Calculated properties

ωB97M-V/SMD//B3LYP-D4 with no outer waters gives aqueous [Ru(C3H4N2)(H2O)5]³⁺ (octahedral, doublet, ligand bound by 1 ring N, protonated at ring N; ligand, in any protonation state: imidazole) an IAO-derived charge on the ruthenium atom of 1.40 e, an intrinsic atomic orbital charge on the imidazole ligand of 0.41 e, an IAO group charge averaged over the water ligands of 0.24 e, a q<sub>IAO</sub>(most positive H) of 0.457 e and a spin population on Ru of 0.92.